DFT results

| Crystal | Space group | Functional | Magnetization M [Bohr magnetons per atom] |
|---|---|---|---|
| ZrSn2O6 | P-31m | DFT (r2SCAN) | 0.00 |
| TiIr₃O₈ | Immm | DFT (r2SCAN) | 0.00 |
| Zr₂ZnGa₃ | Cm | DFT (r2SCAN) | 0.00 |
| double perovskite Sr₂MgTeO₆ | I4/m | r2SCAN+rVV10 | 0.00 |
| MoCoB | Pnma | r2SCAN+rVV10 | 0.00 |
| Cu₂HgSiSe₃S | Pmn2₁ | DFT (r2SCAN) | 0.00 |
| Zr₈Ge₇TcO₃₂ | C2 | DFT (r2SCAN) | 0.00 |
| KNa₂AsO₄ | I4̄2m | DFT (r2SCAN) | 0.00 |